- BaCaAuGa in R3m: PET-OMAD-S (machine-learned potential) lowest zone-center optical phonon frequency (negative if imaginary) 58.17 cm-1
- FrFeF6 in R-3, on the lattice of FrOsF6: HSE06 hybrid DFT mean nearest-neighbour distance 1.946 angstrom, ⟨dNN⟩ (Fe site, 6-fold coordination) 1.745 angstrom
- tetragonal AgHg2GaTe4 in I-42m: HSE06 hybrid DFT calculated smallest direct gap 0.550 eV, direction-averaged hole mass mh (harmonic mean) 0.151 m_0
- orthorhombic MnGa in Cmcm: HSE06 hybrid DFT (remark: without LO-TO splitting) highest-frequency Γ mode without LO–TO splitting 215 cm-1